Calculations on a Fe atom occupying a Ti lattice site in δ-titanium dihydride (1 in 8) with r2SCAN yield a lattice constant a of 4.385 Å, a mean distance from the doped site to its 8 nearest neighbours of 1.865 Å and a change in volume per atom of -1.682 %.
Calculations on ordered Mg0.2Cd0.4Zn0.4Te (R3m) with r2SCAN yield a lattice constant a of 4.491 Å, a lattice constant c of 55.40 Å, a density of 5.241 g/cm³, a mean distance to the nearest neighbour of 2.721 Å and a shortest distance between two atoms of 2.644 Å.